First-principles data

At the r2SCAN ΔSCF on HSE06 geometries level, an O atom (bonded to 1 P at 1.66 Å and 1 Si at 1.68 Å with an angle of 148°; bonded to the added P; at the interface) at a Si dangling bond (backed by two Si and one O) with P in place of the Si (charge 0; 0.4 Å into the Si from the interface) in a stack of HfO2 on Si(001) (remark: atoms' shifts narrowly missed their lab check; one small model of the interface) shows a core-level O 1s binding-energy shift (relative to the mean line inside the amorphous HfO2 without the defect) of 1.18 eV.

At the r2SCAN+rVV10 level, the reaction As-Se + H2 → As-H + H-Se of one molecule with one As-Se bond in vitreous As2Se3 (single typical site: bond length 2.42 Å, As under attack with 3 Se neighbors, departing Se with 2 As neighbors and a bond angle of 91°) (remark: not checked against measurements; a learned potential made the glass) shows an energy of the molecule beside the bond before it reacts (relative to the free gas and the empty glass) of 0.07 eV.

According to r2SCAN+rVV10//rev-vdW-DF2, the reaction Al(N(CH3)2)2(acac)* → Al(N(CH3)2)2* + acac* on Al/Cu-terminated θ-CuAl2(101) (acac: acetylacetonate) (remark: this method puts whole depositions too far uphill) has a reaction energy (each species adsorbed separately) of 0.56 eV.

At the DFT (r2SCAN) level, the (101) face of TiAl3 (titanium trialuminide) in I4/mmm (D0_22 structure, 17.4 Å slab relaxed in a 1×1 surface cell, cleaved between planes 0.87 Å apart, Al-terminated on both sides, one face, Ti atom 0.77 Å below the top atom) (remark: r2SCAN probably overstates the clean faces' magnetism) shows an outward displacement from the bulk site of 0.04 Å, a lateral displacement from the bulk site of 0.01 Å, a Bader charge of 0.87 e, a shortest Ti-Al distance of 2.713 Å and an atomic magnetic moment of 0.75 μB.

According to DFT (r2SCAN), the nearest metal to an H on metal at an O vacancy holding one H (charge -1; with two electrons trapped on metals) in non-crystalline In–Ga–Zn oxide with [In]:[Ga]:[Zn] = 2:3:1 (remark: such values missed their lab check; a learned potential made the glass; most sites may ionize in a larger cell; some sites aren't minima in HSE06; some sites include a lasting rearrangement of the glass; most sites are probably less stable than at charge +1) has a size of the quadrupole coupling C_Q of ⁷¹Ga (mean over 21 sites where that is Ga) of 21.7 MHz, a size of the quadrupole coupling C_Q of ⁷¹Ga (lowest of 21 sites where that is Ga) of 7.8 MHz, a size of the quadrupole coupling C_Q of ⁷¹Ga (highest of 21 sites where that is Ga) of 37.6 MHz, a scatter (1σ) of the size of the quadrupole coupling C_Q of ⁷¹Ga (over 21 sites where that is Ga) of 8.5 MHz, a size of the quadrupole coupling C_Q of ⁷¹Ga (mean over the 11 sites where it's bonded to 3 O and 1 H) of 24.8 MHz and a size of the quadrupole coupling C_Q of ⁷¹Ga (mean over the 10 sites where it's bonded to 4 O and 1 H) of 18.2 MHz.

According to r2SCAN+rVV10//rev-vdW-DF2, CpRu(CO)2Et* → CpRu(CO)2(C2H4)* + H* on Ru(10-15) with 8.9 CO per nm² preadsorbed (slab area 1.69 × 10⁻¹⁴ cm² per cell) (remark: the same calculation in rev-vdW-DF2 missed its lab check on clean surfaces' barriers; it binds differently on the clean surface) has an energy of the transition state less that on the clean surface, both relative to the gas of 0.84 eV.

According to DFT (r2SCAN), sodium diffusion via vacancies in NbC (niobium carbide) in Fm-3m (occupying the Nb lattice site, associated with a missing Nb atom) (remark: this method missed its lab check; an upper bound) has an activation energy of diffusion at a fixed vacancy concentration of 4.71 eV.

According to hybrid DFT (HSE06), interstitial O near the interface of amorphous Al2O3 on amorphous InGa3Zn2O8 (0.2 Å into the amorphous InGa3Zn2O8 from interface 1, bonded to 1 O at charge +2, bonded to 2 Ga + 2 Zn at charge -2, Fermi level at the VBM of amorphous InGa3Zn2O8, against O2 molecules) (remark: one site in one model; includes a wider rearrangement of the stack; not checked against measurements) has a formation energy (charge +2) of -1.73 eV and a formation energy (charge +1) of -0.57 eV.

According to rev-vdW-DF2, an ordered monolayer of the sulfonic acid C12H26O3S (R-SO3H → RSO3* + ½ H2, R = dodecyl) on unmodified RuAl (110) surface (molecular coverage 3.99 nm⁻², 1 per periodic cell) (remark: this kind of calculation missed its lab check; r2SCAN+rVV10's magnetism here may be an artefact) has a monolayer thickness (from the uncoated surface's top atom to the molecules', not counting H) of 14.2 Å.

According to HISS, an O vacancy with added S near the interface of amorphous Al2O3 on amorphous InGaZnO4 (0.2 Å into the amorphous InGaZnO4 from interface 1) (remark: one site in one model; a lower structure may be missing; the passivant doesn't stay bonded at the defect; includes a wider rearrangement of the stack; an unsure charge correction; its depth differs with its charge; not checked against measurements) has a passivation reaction energy (negative if exothermic) exchanging atoms with orthorhombic S8 (Fermi level at mid-gap of amorphous InGaZnO4) of -2.79 eV and a passivation reaction energy (negative if exothermic) from H2S, releasing H2 (Fermi level at mid-gap of amorphous InGaZnO4) of -2.29 eV.

According to rev-vdW-DF2//r2SCAN+rVV10, the reaction OH* + EtSH → SEt* + H2O (surface group's replacement) on hydroxylated bixbyite In2O3(111) with 3.4 bridging OH/nm² (slab model with a 1.78 nm² lateral cell) (remark: not checked against measurements; a barrierless path may exist; a higher saddle may lie on the way; the saddle covers only a later part of the step; the saddle covers only part of the step) has a reverse barrier (from the adsorbed products) of 0.53 eV.

At the HSE06//r2SCAN+rVV10 level, the reaction H(surface) + HCl(g) → Cl(surface) + H2(g) on Ge(111), H-capped at every top Ge atom, with Cl in place of 7.2 H per nm² (periodic surface cell, 1.25 nm² in area) (remark: r2SCAN+rVV10 missed its lab check on metals) shows a mean reaction energy (from zero up to this coverage) of -0.40 eV and a mean reaction energy (from 4.8 per nm² up to this coverage) of -0.28 eV.